When K₂MnInCl₆ (P-1) is calculated with r2SCAN+U+rVV10, the n(In 5p) per atom summed over filled states is 1.1, the n(Cl 3p) per atom summed over filled states is 5.6 and the occupied Cl 3p band centre relative to the VBM is -3.19 eV.
When orthorhombic perovskite NaTaO₃ (Pnma) is calculated with DFT (r2SCAN), the n(Ta 5d) per atom summed over filled states is 2.3, the occupied Ta 5d band centre relative to the VBM is -3.59 eV, the n(O 2p) per atom summed over filled states is 5.0 and the occupied O 2p band centre relative to the VBM is -2.12 eV.
When Y₂Ni₂O₇ (Fd-3m) is calculated with r2SCAN+U, the n(Y 4d) per atom summed over filled states is 1.1, the occupied Y 4d band centre relative to the VBM is -2.87 eV, the n(Ni 3d) per atom summed over filled states is 8.0, the occupied Ni 3d band centre relative to the VBM is -3.43 eV, the n(O 2p) per atom summed over filled states is 4.9 and the occupied O 2p band centre relative to the VBM is -2.36 eV.
We ran DFT (r2SCAN) on SrMgNiGe₂ (I-4m2) and found that its n(Ni 3d) per atom summed over filled states is 9.0, its centroid of the occupied Ni 3d PDOS (E_F = 0) is -1.34 eV, its n(Ge 4s) per atom summed over filled states is 1.6, its centroid of the occupied Ge 4s PDOS (E_F = 0) is -8.53 eV, its n(Ge 4p) per atom summed over filled states is 3.7 and its centroid of the occupied Ge 4p PDOS (E_F = 0) is -2.42 eV.
When raspite (PbWO₄) is calculated with DFT (r2SCAN), the n(Pb 6s) per atom summed over filled states is 1.9, the occupied Pb 6s band centre relative to the VBM is -5.28 eV, the n(Pb 6p) per atom summed over filled states is 0.8, the occupied Pb 6p band centre relative to the VBM is -3.58 eV, the n(W 5d) per atom summed over filled states is 3.1 and the occupied W 5d band centre relative to the VBM is -4.58 eV.
When Fe₃Ni₆Ga (P2₁/m) is calculated with DFT (r2SCAN), the n(Fe 3d) per atom summed over filled states is 6.6, the centroid of the occupied Fe 3d PDOS (E_F = 0) is -3.22 eV, the n(Ni 3d) per atom summed over filled states is 8.8, the centroid of the occupied Ni 3d PDOS (E_F = 0) is -2.30 eV, the n(Ga 4s) per atom summed over filled states is 1.2 and the centroid of the occupied Ga 4s PDOS (E_F = 0) is -7.63 eV.
We ran r2SCAN+U on La₂CoHfO₆ (P2₁/c) and found that its n(Hf 5d) per atom summed over filled states is 1.7, its occupied Hf 5d band centre relative to the VBM is -3.48 eV, its n(O 2p) per atom summed over filled states is 4.9 and its occupied O 2p band centre relative to the VBM is -2.56 eV.
When C₄H₆N₄O₈ (P-1) is calculated with r2SCAN+rVV10, the n(C 2p) per atom summed over filled states is 3.0, the occupied C 2p band centre relative to the VBM is -4.33 eV, the n(H 1s) per atom summed over filled states is 0.7, the occupied H 1s band centre relative to the VBM is -4.66 eV, the n(O 2p) per atom summed over filled states is 4.3 and the occupied O 2p band centre relative to the VBM is -2.64 eV.
When TbPt₂Sn (P6₃/mmc) is calculated with DFT (r2SCAN), the n(Sn 5p) per atom summed over filled states is 2.8 and the centroid of the occupied Sn 5p PDOS (E_F = 0) is -3.64 eV.
We ran DFT (r2SCAN) on Heusler Ni2NbGa (Fm-3m) and found that its n(Ni 3d) per atom summed over filled states is 8.8, its centroid of the occupied Ni 3d PDOS (E_F = 0) is -2.25 eV, its n(Nb 4d) per atom summed over filled states is 4.4, its centroid of the occupied Nb 4d PDOS (E_F = 0) is -3.18 eV, its n(Ga 4s) per atom summed over filled states is 1.1 and its centroid of the occupied Ga 4s PDOS (E_F = 0) is -7.91 eV.
We ran DFT (r2SCAN) on MnTiN2 (I41/amd) and found that its n(Mn 3d) per atom summed over filled states is 5.3, its centroid of the occupied Mn 3d PDOS (E_F = 0) is -3.65 eV, its n(Ti 3d) per atom summed over filled states is 2.3, its centroid of the occupied Ti 3d PDOS (E_F = 0) is -4.39 eV, its n(N 2p) per atom summed over filled states is 4.3 and its centroid of the occupied N 2p PDOS (E_F = 0) is -5.17 eV.
We ran DFT (r2SCAN) on Ti₃Pt₅ (Ibam) and found that its n(Ti 3d) per atom summed over filled states is 2.8, its centroid of the occupied Ti 3d PDOS (E_F = 0) is -2.68 eV, its n(Pt 5d) per atom summed over filled states is 8.9 and its centroid of the occupied Pt 5d PDOS (E_F = 0) is -3.94 eV.
When Ti₄Pd₄Zn (I4/mmm) is calculated with DFT (r2SCAN), the n(Ti 3d) per atom summed over filled states is 2.9, the centroid of the occupied Ti 3d PDOS (E_F = 0) is -1.71 eV, the n(Pd 4d) per atom summed over filled states is 9.3, the centroid of the occupied Pd 4d PDOS (E_F = 0) is -3.74 eV, the n(Zn 3d) per atom summed over filled states is 10 and the centroid of the occupied Zn 3d PDOS (E_F = 0) is -7.58 eV.
When TmCuPb (P63mc) is calculated with DFT (r2SCAN), the n(Tm 5d) per atom summed over filled states is 2.2, the centroid of the occupied Tm 5d PDOS (E_F = 0) is -2.73 eV, the n(Cu 3d) per atom summed over filled states is 9.7, the centroid of the occupied Cu 3d PDOS (E_F = 0) is -3.55 eV, the n(Pb 6s) per atom summed over filled states is 1.5 and the centroid of the occupied Pb 6s PDOS (E_F = 0) is -9.61 eV.
When Ta₄Nb₇ (P-1) is calculated with DFT (r2SCAN), the n(Ta 5d) per atom summed over filled states is 3.9, the centroid of the occupied Ta 5d PDOS (E_F = 0) is -1.69 eV, the n(Nb 4d) per atom summed over filled states is 4.3 and the centroid of the occupied Nb 4d PDOS (E_F = 0) is -1.66 eV.
When Tl₃Bi₂ScTe₆ (C2/m) is calculated with r2SCAN+rVV10, the n(Sc 3d) per atom summed over filled states is 1.6, the occupied Sc 3d band centre relative to the VBM is -2.28 eV, the n(Te 5s) per atom summed over filled states is 1.8, the occupied Te 5s band centre relative to the VBM is -11.02 eV, the n(Te 5p) per atom summed over filled states is 4.4 and the occupied Te 5p band centre relative to the VBM is -2.49 eV.